Simulation summary

compound, system, functional, remark, result
CH3OH adsorbed on Mo(110) precovered with 2.3 (EtCp) per nm², 1.75 nm² cell, optB88-vdW//rev-vdW-DF2, the same calculation in rev-vdW-DF2 missed its lab check on clean surfaces, adsorption energy (negative if bound) -0.56 eV
"aniline adsorbed on fluorinated bixbyite In2O3(111), with 10.1 F per nm²", "molecular adsorption, coverage 0.56 nm⁻²", HSE06-D3//r²SCAN+rVV10, not checked against measurements; one of several forms of this termination; a bond of the surface opens, adsorption energy (negative if bound) -1.81 eV
Rh(acac)(CO)2 adsorbed on Rh(211) precovered with 1.7 acac per nm², "1.78 nm² cell, acac: acetylacetonate", RPBE//rev-vdW-DF2, the same calculation in rev-vdW-DF2 missed its lab check on clean surfaces, adsorption energy (negative if bound) -0.99 eV
"iPrOH adsorbed on fluorinated monoclinic HfO2(001), with 7.6 bridging F per nm²", "molecular adsorption, coverage 0.95 nm⁻²", rev-vdW-DF2//r²SCAN+rVV10, "not checked against measurements; one of several forms of this termination; the surface is metastable, as it has a lower form", adsorption energy (negative if bound) -1.45 eV
atomic I adsorbed on Ru/Si-terminated CsCl-type RuSi(110) precovered with 6.2 CO per nm², surface cell area 0.97 nm², optB88-vdW//rev-vdW-DF2, the same calculation in rev-vdW-DF2 missed its lab check on clean surfaces, adsorption energy (negative if bound) -2.56 eV; change in adsorption energy from the clean surface (positive if weaker) 0.11 eV
adsorbed atomic I on Si-terminated CoSi₂(111) precovered with 5.4 × 10¹⁴ Co atoms/cm², surface cell area 1.12 nm², optB88-vdW//rev-vdW-DF2, the same calculation in rev-vdW-DF2 missed its lab check on clean surfaces, adsorption energy (negative if bound) -3.11 eV; change in adsorption energy from the clean surface (positive if weaker) -0.65 eV
SiH2I2 adsorbed on α-cristobalite SiO2(101) with 4.9 F per nm², "coverage 0.61 per nm², intact", HSE06-D3//r²SCAN+rVV10, not checked against measurements, adsorption energy (negative if bound) -0.60 eV
AlCl3 adsorbed on Al/Sc-terminated Al3Sc(111) precovered with 3.0 (Cp) per nm², 2.03 nm² cell, optB88-vdW//rev-vdW-DF2, the same calculation in rev-vdW-DF2 missed its lab check on clean surfaces; the surface itself rearranges; may include a further rebuilding of the surface, adsorption energy (negative if bound) -1.58 eV
CO adsorbed on Al-terminated RuAl(100) precovered with 11.2 CO per nm², surface cell area 1.07 nm², optB88-vdW//rev-vdW-DF2, the same calculation in rev-vdW-DF2 missed its lab check on clean surfaces, adsorption energy (negative if bound) -0.12 eV
MoCl₅ adsorbed on amorphous Al₂O₃ (F: 7.2 nm⁻²), "molecular adsorption, coverage 0.90 nm⁻²", ωB97M-V//r²SCAN+rVV10, "not checked against measurements; one small patch, and a learned potential made the glass; the surface is metastable, as it has a lower form; at best metastable, as a reacted form is lower in r2SCAN+rVV10", adsorption energy (negative if bound) -1.51 eV
SiHCl₃ on TaSi₂(101̄2) with Si termination and an F precoverage of 15.7 per nm², surface cell area 1.53 nm², optB88-vdW//rev-vdW-DF2, the same calculation in rev-vdW-DF2 missed its lab check on clean surfaces; the surface itself rearranges; the layer rearranges into a lower form than its reference; the layer has a lower arrangement that the search missed; the search may have missed a lower arrangement of the layer; may include a further rebuilding of the surface, adsorption energy (negative if bound) -0.54 eV
"H₂ on N(CH₃)₂-covered, Al-terminated Al₃Ti(110) (N(CH₃)₂ coverage 3.6 nm⁻²)", surface cell area 1.4 nm², RPBE//rev-vdW-DF2, the same calculation in rev-vdW-DF2 missed its lab check on clean surfaces, adsorption energy (negative if bound) 0.01 eV; change in adsorption energy from the clean surface (positive if weaker) 0.00 eV
"HBr adsorbed on Si(100)-(2×1), with one Br on each dimer atom", "coverage 0.85 per nm², intact", ωB97M-V//r²SCAN+rVV10, not checked against measurements, adsorption energy (negative if bound) -0.21 eV
Co(iPr-dad)2 adsorbed on Co/Si-terminated CoSi(100) precovered with 2.6 CH3 per nm², "1.56 nm² cell, iPr-dad: 1,4-diisopropyl-1,4-diazabutadiene", r²SCAN+rVV10//rev-vdW-DF2, the same calculation in rev-vdW-DF2 missed its lab check on clean surfaces; the energy of spin polarization is rev-vdW-DF2's; the program warned about an electronic state; the slab's lower magnetic state isn't used, adsorption energy (negative if bound) -1.59 eV; change in adsorption energy from the clean surface (positive if weaker) 0.53 eV
atomic Br adsorbed on Al-terminated γ-TiAl(110) precovered with 7.3 Br per nm², 1.37 nm² cell, rev-vdW-DF2, this method missed its lab check on clean surfaces; the surface itself rearranges; an adsorbed state may be short-lived; the layer has a lower arrangement that the search missed; may include a further rebuilding of the surface, adsorption energy (negative if bound) -3.27 eV
HCHO adsorbed on Ru(0001) precovered with 1.9 (Cp) per nm², 1.59 nm² cell, rev-vdW-DF2, this method missed its lab check on clean surfaces, adsorption energy (negative if bound) -1.42 eV
CH₃Br on a C54 TiSi₂(131) surface terminated by both Si and Ti atoms (indexed with a < b < c), -, r²SCAN+rVV10//rev-vdW-DF2, the same calculation in rev-vdW-DF2 missed its lab check, "adsorption energy (negative if bound) -1.06 eV; formation energy (against CH4(g), HBr(g) and H2(g)) -0.21 eV"
"atomic N adsorbed on AlN(10-10), with one F on each top Al and one H on each top N", coverage 1.08 per nm², HSE06-D3//r²SCAN+rVV10, not checked against measurements; a bond of the surface opens, adsorption energy (negative if bound) -1.91 eV; adsorption energy (against half a free N2 molecule) 3.00 eV
ClF₃ on unpassivated InP(110), "molecular adsorption, coverage 0.68 nm⁻²", rev-vdW-DF2//r²SCAN+rVV10, "the same calculation in r2SCAN+rVV10 missed its lab check; at best metastable, as a reacted form is lower in r2SCAN+rVV10", adsorption energy (negative if bound) -1.46 eV
CH₄ on Ge(111) terminated by one Cl atom per surface Ge atom, "molecular adsorption, coverage 0.80 nm⁻²", rev-vdW-DF2//r²SCAN+rVV10, not checked against measurements, adsorption energy (negative if bound) -0.09 eV
SiBrI₃ adsorbed on silicon-terminated ZrSi₂(021) (lattice axes c < a < b), -, optB88-vdW//rev-vdW-DF2, "the same calculation in rev-vdW-DF2 missed its lab check; an adsorbed state has a lower form, perhaps behind a barrier; some starts fell apart, so it may be short-lived", "adsorption energy (negative if bound) -1.00 eV; formation energy (against HBr(g), SiH4(g), HI(g) and H2(g)) -3.82 eV"
"CH₄ on CH₃-covered, Si-terminated NbSi₂(101̄2) (CH₃ coverage 7.8 nm⁻²)", surface cell area 1.53 nm², rev-vdW-DF2, this method missed its lab check on clean surfaces; the surface itself rearranges; may include a further rebuilding of the surface, adsorption energy (negative if bound) -0.15 eV; change in adsorption energy from the clean surface (positive if weaker) -0.01 eV
ClF₃ adsorbate on bixbyite Y₂O₃(111) bearing 3.1 bridging F per nm² from fluorination, "molecular adsorption, coverage 0.52 nm⁻²", ωB97M-V//r²SCAN+rVV10, "not checked against measurements; at best metastable, as a reacted form is lower in r2SCAN+rVV10", adsorption energy (negative if bound) -1.64 eV
AlH₃(N(CH₃)₃) adsorbed on Al/Rh-terminated RhAl(110) precovered with 3.0 PF₃ per nm², surface cell area 1.01 nm², optB88-vdW//rev-vdW-DF2, the same calculation in rev-vdW-DF2 missed its lab check on clean surfaces, adsorption energy (negative if bound) -2.95 eV